First-principles data

* Ta at the Σ3 symmetric tilt boundary with (112) boundary plane and [1-10] tilt axis in fcc Ir, Ir substitutional site, 3.7 Å off the boundary plane, 1 solute/0.72 nm²: r2SCAN (remark: this method missed its lab check) impurity segregation energy with respect to the substitutional position in bulk Ir (negative = attractive) 0.17 eV